Zn2SeTe [P3m1]; PBE+D3(BJ); computed smallest direct gap: 0.489 eV [lab value: ZnSe0.5Te0.5 (alloy, F-43m): band gap 2.3 eV]